First-principles data

At the r2SCAN level, Si on N's site next to a vacancy of N in beta-Si3N4 (P63/m) (charge -2, on the N site with 3 Si at 1.73 to 1.74 Å) (remark: such values missed their lab check) shows an initial-state N 1s core-level shift ΔE_B with respect to the perfect crystal for the atom at 2.7 Å from the defect centre of -1.82 eV, an initial-state N 1s core-level shift ΔE_B with respect to the perfect crystal for the atom at 2.8 Å from the defect centre of -0.85 eV, an initial-state N 1s core-level shift ΔE_B with respect to the perfect crystal for the atom at 2.9 Å from the defect centre of -1.45 eV, an initial-state chemical shift of the nitrogen 1s binding energy, referenced to the perfect host, for the atom with the 3rd highest value among 3 distinct kinds located 3.3 Å from the centre of the defect of -1.26 eV, an initial-state N 1s core-level binding energy shift relative to the pristine crystal for an atom 3.3 Å from the defect center (2nd highest value among 3 inequivalent site types at that distance) of -1.08 eV and a N 1s binding energy shift from the defect-free crystal in the initial-state approximation, for one atom 3.3 Å from the defect centre (highest value of 3 site types at this distance) of -0.85 eV.